Calculated properties

H interstitial near the interface between Al2O3 and In-terminated InP(001), 4.4 Å into the amorphous Al2O3 from interface 1, the upper cation-terminated (001) face of InP against Al2O3, bonded to 1 O at charge +1, bonded to 2 Al at charge -1 by HSE06 (remark: one site in one model; one charge is only metastable; its depth differs with its charge; this method missed its lab check) => transition level above valence band of InP (+1/0) 4.43 eV, transition level below conduction band of InP (+1/0) -3.11 eV, transition level above valence band of amorphous Al2O3 (+1/0) 5.95 eV, transition level below conduction band of amorphous Al2O3 (+1/0) -0.51 eV, transition level above valence band of InP (+1/-1) 2.52 eV, transition level below conduction band of InP (+1/-1) -1.20 eV
HfZrO4 (hafnium zirconate) (space group Pc, monoclinic), N_O-N_O complex, polar orthorhombic phase, Hf and Zr in alternate (001) planes, charge +1, spin 1/2, on the O site with 1 Hf and 2 Zr at a mean 2.11 Å and the O site with 1 Hf and 2 Zr at a mean 2.11 Å, about C1 symmetry, nucleus: Hf with 6 O at 2.04 to 2.25 Å and 1 N at 2.34 Å, 3.18 Å from the atom with the most spin by PBEsol on HSE06 geometries (remark: the isotropic part lacks core polarization) => isotropic ¹⁷⁷Hf hyperfine coupling a 81.8 MHz, axial ¹⁷⁷Hf hyperfine coupling b (A∥ = a + 2b) 5.88 MHz
hydrogen-covered GaN(0001), neutral Sb atom on N's site, H on 3 of every 4 surface atoms, 1.05 nm² slab cell by r2SCAN+rVV10 => mean length of the Sb atom's bonds to the host (in the sixth atomic layer) 2.52 Å
bare m-HfO2(-111), reaction CCTBA → CO* + C11H10Co2O5* (dissociative adsorption), 1.31 nm² slab cell by r2SCAN+rVV10 (remark: this method missed its lab check on barriers; a higher saddle may lie on the way; a lower path may exist) => transition-state energy (relative to the separated reactants) 1.13 eV, reverse barrier 1.26 eV
bare Rh(111) surface, band of the W-Cl stretch of Cl bonded to W (one mode per cell) at the reacting site after the step WCl5 → WCl4* + Cl*, lateral cell size 1.0 nm² by PBEsol (remark: not checked against measurements; the product may have lower forms) => infrared intensity (per cell, field normal to the surface) 18 km/mol
MoP (molybdenum monophosphide) (space group P-6m2, hexagonal), one B atom captured by the P monovacancy, nearest neighbors of B: 6 Mo by PBEsol on rescaled r2SCAN geometries (remark: not checked against measurements) => binding energy of interstitial B to the vacancy (positive if they attract, without zero-point energy) 4.28 eV, binding energy of interstitial B to the vacancy (positive if they attract, with zero-point energy from r2SCAN) 4.30 eV
Co_Al substitution at the CSL Σ3 (112)[1-10] symmetric tilt boundary in Al3Sc with the L1_2 structure, one solute per 1.64 nm² of GB, occupying the most loosely packed Al site by r2SCAN (remark: not checked against measurements) => segregation energy from a substitutional site in bulk Al3Sc (negative if bound) 0.39 eV
SiO2/Si(001) (model 2), Si dangling bond (backed by three Si, a model of the Pb1 centre) with added F near the interface, d_int = 1.1 Å (in Si, from interface #2) by HISS (remark: one site in one model; the site was built around H, so may be tight; a lower structure may be missing; not checked against measurements) => passivation reaction energy (negative if exothermic) exchanging atoms with F2 molecules (Fermi level at mid-gap of Si) -4.86 eV, passivation reaction energy (negative if exothermic) from HF, releasing 1/2 H2 (Fermi level at mid-gap of Si) -1.82 eV